Computed values

With r2SCAN, we obtain for orthorhombic Y<sub>2</sub>O<sub>2</sub>S (yttrium oxysulphide) (space group Amm2, orthorhombic) a heat of formation of -3.42 eV/atom.